DFT results

crystal; case; method; remark; result
hydroxylated α-cristobalite SiO2(101) (4.9 OH/nm², single silanols); "etch step (*O)3SiF + HF(g) → (*O)2SiF2 + *OH (HF breaking the Si-O back bond; biaxially strained by +4%), supercell cross-section 1.76 nm²"; transition-state theory on RPBE//r2SCAN+rVV10; "r2SCAN+rVV10 missed its lab check on barriers; a higher saddle may lie on the way"; "log10 of the rate of passage through the TS in s⁻¹ per free site from the gas-phase reactant at 1 Torr and 250 °C -8.6; log10 of the rate of passage through the TS in s⁻¹ per free site from the gas-phase reactant at 1 Torr and 600 °C -4.1; decadic logarithm of the barrier-crossing rate constant in s⁻¹ from the adsorbed state at 25 °C -13.1; decadic logarithm of the barrier-crossing rate constant in s⁻¹ from the adsorbed state at 250 °C -2.1; decadic logarithm of the barrier-crossing rate constant in s⁻¹ from the adsorbed state at 600 °C 3.8"
bare AlAs (110) surface; "reaction GeH4(g) → GeH3* + H* (dissociative adsorption; GeH3 goes to the Al atom and H to the As atom) at two bonded surface atoms (bare Al and bare As), slab area 1.36 nm² per cell"; transition-state theory on HSE06-D3(BJ)//r2SCAN+rVV10; r2SCAN+rVV10 missed its lab check on barriers; "lg(r/s⁻¹) per vacant site for reaction from the gas phase at 400 °C and 1 Torr -0.7; lg(r/s⁻¹) per vacant site for reaction from the gas phase at 550 °C and 1 Torr 0.1; lg(r/s⁻¹) per vacant site for reaction from the gas phase at 700 °C and 1 Torr 0.7; decadic logarithm of the unimolecular rate constant (s⁻¹) for reaction of the adsorbed complex at 400 °C 4.7; decadic logarithm of the unimolecular rate constant (s⁻¹) for reaction of the adsorbed complex at 550 °C 6.1; decadic logarithm of the unimolecular rate constant (s⁻¹) for reaction of the adsorbed complex at 700 °C 7.1"
(2×1) Si0.5Ge0.5(100) with one hydrogen atom chemisorbed on each atom of the surface dimers; "etch step (*Si)GeF3 + HF(g) → *SiH + GeF4(g) (HF breaking the last Ge-Si back bond; once the site has reacted with 2 HF), initial d(Ge-F) = 1.73, 1.75, 1.75 Å and d(Ge-Si) = 2.39 Å at the reacting Ge, 2.39 Å bond broken, cell area 1.22 nm²"; transition-state theory on HSE06-D3(BJ)//r2SCAN+rVV10; "r2SCAN+rVV10 missed its lab check on barriers; one random arrangement of the alloy"; "log10 of the rate of passage through the TS in s⁻¹ per free site from the gas-phase reactant at 1 Torr and 25 °C -28.0; log10 of the rate of passage through the TS in s⁻¹ per free site from the gas-phase reactant at 1 Torr and 250 °C -14.8; log10 of the rate of passage through the TS in s⁻¹ per free site from the gas-phase reactant at 1 Torr and 600 °C -7.6; decadic logarithm of the barrier-crossing rate constant in s⁻¹ from the adsorbed state at 25 °C -23.9; decadic logarithm of the barrier-crossing rate constant in s⁻¹ from the adsorbed state at 250 °C -8.4; decadic logarithm of the barrier-crossing rate constant in s⁻¹ from the adsorbed state at 600 °C -0.1"
β-Si3N4(0001) (θ_F = 6.0 nm⁻², θ_NH = 6.0 nm⁻²); ligand transfer F* + SiCl(CH3)3 → Cl* + SiF(CH3)3, which hands Cl to a top Si atom (originally bonded to 3 N and 1 F), 1.50 nm^2 surface supercell; transition-state theory on rev-vdW-DF2//r2SCAN+rVV10; r2SCAN+rVV10 missed its lab check on barriers; "lg(r/s⁻¹) per free surface site at 150 °C, starting from the gas at a pressure of 1 Torr -24.9; lg(r/s⁻¹) per free surface site at 250 °C, starting from the gas at a pressure of 1 Torr -20.2; lg(r/s⁻¹) per free surface site at 350 °C, starting from the gas at a pressure of 1 Torr -16.9; common logarithm of the elementary-step rate constant in s⁻¹ at 150 °C, referenced to the adsorbed state -17.4; common logarithm of the elementary-step rate constant in s⁻¹ at 250 °C, referenced to the adsorbed state -12.0; common logarithm of the elementary-step rate constant in s⁻¹ at 350 °C, referenced to the adsorbed state -8.3"
otherwise H-saturated Si(001)(2×1); reaction SiF4(g) → SiF3* + F* (dissociative adsorption) at neighbouring atoms of two dimers in one row (bare Si and bare Si), periodic surface cell, 2.36 nm²; transition-state theory on HSE06-D3(BJ)//r2SCAN+rVV10; r2SCAN+rVV10 missed its lab check on barriers; "log rate (base 10, s⁻¹ per free site) with the gas at 1 Torr as the initial state, at 400 °C 0.4; log rate (base 10, s⁻¹ per free site) with the gas at 1 Torr as the initial state, at 600 °C 1.0; log rate (base 10, s⁻¹ per free site) with the gas at 1 Torr as the initial state, at 800 °C 1.3; log rate (base 10, s⁻¹ per free site) with the gas at 1 Torr as the initial state, at 1000 °C 1.6; log k (base 10, s⁻¹) referenced to the adsorbed state, T = 400 °C 8.4; log k (base 10, s⁻¹) referenced to the adsorbed state, T = 600 °C 9.2"
clean InAs(110); "reaction SbH3(g) → SbH2* + H* (dissociative adsorption; SbH2 goes to the In atom and H to the As atom) at two bonded surface atoms (bare In and bare As), 1.57 nm² cell"; transition-state theory on RPBE//r2SCAN+rVV10; r2SCAN+rVV10 missed its lab check on barriers; "log rate (base 10, s⁻¹ per free site) with the gas at 1 Torr as the initial state, at 400 °C -4.5; log rate (base 10, s⁻¹ per free site) with the gas at 1 Torr as the initial state, at 550 °C -3.1; log rate (base 10, s⁻¹ per free site) with the gas at 1 Torr as the initial state, at 700 °C -2.2"
hydroxylated rutile SnO2 (110) surface with terminal and bridging OH densities of 4.7 and 4.7 nm⁻² respectively; reaction O-H* + SnBr4 → O-SnBr3* + HBr (first ligand exchange), periodic surface cell, 1.29 nm²; transition-state theory on rev-vdW-DF2//r2SCAN+rVV10; "r2SCAN+rVV10 missed its lab check on barriers; a lower path may exist; sensitive to the slab's thickness"; "log rate (base 10, s⁻¹ per free site) with the gas at 1 Torr as the initial state, at 100 °C -9.2; log rate (base 10, s⁻¹ per free site) with the gas at 1 Torr as the initial state, at 200 °C -7.3; log rate (base 10, s⁻¹ per free site) with the gas at 1 Torr as the initial state, at 300 °C -5.9; log rate (base 10, s⁻¹ per free site) with the gas at 1 Torr as the initial state, at 400 °C -5.0; log k (base 10, s⁻¹) referenced to the adsorbed state, T = 100 °C -1.1; log k (base 10, s⁻¹) referenced to the adsorbed state, T = 200 °C 1.9"
amorphous HfO2 (6.7 F nm⁻²); ligand transfer F* + SiCl3(CH3) → Cl* + SiFCl2(CH3), which hands Cl to a top Hf atom (originally bonded to 5 F and 1 O), 1.19 nm^2 surface supercell; transition-state theory on HSE06-D3(BJ)//r2SCAN+rVV10; "r2SCAN+rVV10 missed its lab check on barriers; one patch of a glass that a learned potential made; the barrier may be largely the molecule's release from another site; the surface is metastable, as it has a lower form"; "lg(r/s⁻¹) per free surface site at 150 °C, starting from the gas at a pressure of 1 Torr -1.7; lg(r/s⁻¹) per free surface site at 250 °C, starting from the gas at a pressure of 1 Torr -1.4; lg(r/s⁻¹) per free surface site at 350 °C, starting from the gas at a pressure of 1 Torr -1.1; common logarithm of the elementary-step rate constant in s⁻¹ at 150 °C, referenced to the adsorbed state 1.0; common logarithm of the elementary-step rate constant in s⁻¹ at 250 °C, referenced to the adsorbed state 3.1; common logarithm of the elementary-step rate constant in s⁻¹ at 350 °C, referenced to the adsorbed state 4.5"